Computed values

We ran DFT (PBEsol) on FeRh2Se4 [P-1] and found that its net magnetization is 0.00 Bohr magnetons per atom.
When Sr3Fe2O4Cl2 [I4/mmm, No. 139] is calculated with r2SCAN+rVV10, the net magnetization is 0.69 Bohr magnetons per atom.
We ran TM on HfCo8 [I4/mmm, No. 139] (antiferromagnetic order between adjacent (001) planes) and found that its net magnetization is 0.00 Bohr magnetons per atom.
When Li3NpSe4 [Fmmm, No. 69] is calculated with N12, the net magnetization is 0.25 Bohr magnetons per atom.
We ran PBEsol+SOC on CuV2O6 [Amm2] and found that its net magnetization is 0.11 Bohr magnetons per atom.
We ran DFT (PBEsol) on NiTaF6 [Fm-3m, No. 225] and found that its net magnetization is 0.13 Bohr magnetons per atom.
We ran DFT (PBEsol) on magnetite (ferroferric oxide) and found that its net magnetization is 0.57 Bohr magnetons per atom. Experimentally, Fe3O4 (Fd-3m) has a saturation moment per atom of 0.586 μB (magnetite, 0 K).
When VFe2Sn3 [Cmmm, No. 65] is calculated with DFT (PBEsol), the net magnetization is 0.71 Bohr magnetons per atom.
We ran DFT (PBEsol) on Mo2CoPt2CuAl2 [P-4m2, No. 115] (at the lattice parameters of Ti2CoPt2CuAl2) and found that its net magnetization is 0.12 Bohr magnetons per atom.
We ran N12-SX on C14H24N2NiO15P4 [C2/c, No. 15] ((001) in-plane biaxial strain of +1%) and found that its net magnetization is 0.03 Bohr magnetons per atom.
We ran revTPSS on CrRh2Pb [I4/mmm] (+2% biaxial strain in the (001) plane) and found that its net magnetization is 0.00 Bohr magnetons per atom.
We ran rev-vdW-DF2 on FeS6F2 [P-1] (spins alternating (100) planes) and found that its net magnetization is 0.00 Bohr magnetons per atom.
When Pd3Fe7 [C2/m, No. 12] (ferromagnetic) is calculated with DFT-LDA, the net magnetization is 2.03 Bohr magnetons per atom.
When manganese sesquioxide [R-3, No. 148] ((0001) in-plane biaxial strain of -3%) is calculated with r2SCAN meta-GGA, the net magnetization is 1.60 Bohr magnetons per atom.
We ran r2SCAN meta-GGA on TiZnSn [P63/mmc, No. 194] and found that its net magnetization is 0.35 Bohr magnetons per atom.
We ran rVV10+SOC on CrGa2S4 [P-3m1, No. 164] and found that its net magnetization is 0.49 Bohr magnetons per atom.
When Mn2Hf2CSi2 [I4/mmm, No. 139] (ferromagnetic) is calculated with r2SCAN+SOC, the net magnetization is 0.34 Bohr magnetons per atom.
We ran HSE06 hybrid DFT on NiGaSi2O6 [R3, No. 146] (R3-ordered, unlike-pair fraction 23%) and found that its net magnetization is 0.20 Bohr magnetons per atom.
We ran DFT (PBEsol) on cubic SrVO3 [Pm-3m] (+1.5% uniaxial strain along [110], other dimensions held) (remark: doubtful) and found that its net magnetization is 0.06 Bohr magnetons per atom.
We ran DFT-LDA on AgSnZnMnSe4 [C2, No. 5] (120° spin spiral) and found that its net magnetization is 0.00 Bohr magnetons per atom.
When MnCoPt2Ni2 [P2/m] is calculated with PBEsol+SOC, the net magnetization is 1.08 Bohr magnetons per atom.
When Fe6Cu3PdMn2 [P4/mmm] is calculated with r2SCAN meta-GGA, the net magnetization is 2.04 Bohr magnetons per atom.
When Co3Pt4Cu5 [P3m1] is calculated with r2SCAN+rVV10, the net magnetization is 0.51 Bohr magnetons per atom.
When Mn3Co5 [Pmm2] is calculated with DFT (PBEsol), the net magnetization is 0.22 Bohr magnetons per atom.
We ran r2SCAN meta-GGA on HfV2CrC4 [R3m, No. 160] and found that its net magnetization is 0.26 Bohr magnetons per atom.
When RuSi3O8 [Immm, No. 71] is calculated with DFT (PBEsol), the net magnetization is 0.14 Bohr magnetons per atom.
When C20H16Br4FeS8Se8 [P-1, No. 2] (uniaxially strained by +1% along [010]) is calculated with HSE06+D3(BJ), the net magnetization is 0.09 Bohr magnetons per atom.
When Cs2KMoCl6 [Fm-3m, No. 225] is calculated with DFT-LDA, the net magnetization is 0.30 Bohr magnetons per atom.
We ran DFT (PBEsol) on UOsGa5 [P4/mmm, No. 123] (ε_biax = +3% in the (100) plane, all other strains zero) and found that its net magnetization is 0.00 Bohr magnetons per atom.
When HfVSn3S10 [P3m1, No. 156] is calculated with r2SCAN+D3(BJ), the net magnetization is 0.07 Bohr magnetons per atom.
We ran r2SCAN meta-GGA on Ni3Cu2Co2 [C2/m, No. 12] and found that its net magnetization is 0.78 Bohr magnetons per atom.
We ran r2SCAN+rVV10 on Sr2NiSO6 [I4/m] and found that its net magnetization is 0.20 Bohr magnetons per atom.